Simulation summary

Within r2SCAN+rVV10, rhombohedral BaHgS2 (R-3m) is found to have a calculated density of 4.37 g/cm^3, a decomposition energy (negative if stable) of 134 meV atom⁻¹ and a cohesive energy per atom of 3.55 eV per atom. In experiments on BaHgS2 (Pmc21), the density is 5.92 g/cm³ (measured density). orthorhombic Mg3Hg2Sn (Pmma) was studied in DFT (PBEsol), where its calculated density equals 7.68 g/cm^3 and its DOS at E_F equals 0.34 per eV per atom. rhombohedral LaHI2 (R3m) was studied in r2SCAN+rVV10, where its calculated density equals 5.45 g/cm^3, its decomposition energy (negative if stable) equals -70 meV atom⁻¹ and its cohesive energy per atom equals 3.88 eV per atom. KCON (R-3c) was studied in DFT (r2SCAN), where its calculated density equals 2.38 g/cm^3, its decomposition energy (negative if stable) equals -53 meV atom⁻¹ and its cohesive energy per atom equals 5.16 eV per atom.